Computed values

Calculations on Ba2ZrTiO6 (Fm-3m) with r2SCAN meta-GGA yield an atomic volume of 13.8 Å³/atom. Calculations on K2PdF4 (potassium tetrafluoropalladate(II)) (I4/mmm) with revPBE yield an atomic volume of 18.9 Å³/atom.